DFT results

Within HISS, P vacancy near the interface of coherently strained In$_{0.5}$Ga$_{0.5}$As on InP(001) (5.2 Å from interface 1 on the InP side, site with 4 In neighbors) (remark: one site in one model; shallow levels aren't counted) is found to have a preferred charge state in the p-type limit (Fermi level at the In$_{0.5}$Ga$_{0.5}$As VBM) of 1 e and a q(E$_{F}$ = E$_{CBM}$), In$_{0.5}$Ga$_{0.5}$As of -1 e.